Calculated properties

- Ni2BiSbAsP (P2_1, monoclinic): MS-PBEl (remark: doubtful: it includes the strain energy of another functional's geometry) alloy formation enthalpy from the P21 parent compounds Ni2BiSbAs2 and Ni2BiSbP2 9.905 meV atom⁻¹